Formula  Case  Theory  Local spin population from Voronoi analysis [electrons]
baddeleyite-type HfO2  complex formed by Hf-site Ta and Hf-site Zr, charge 0, spin 1/2, about C1 symmetry, nucleus: Ta with 7 O at 2.01 to 2.23 Å, part of the defect and with the most spin  r2SCAN on HSE06 geometries  0.637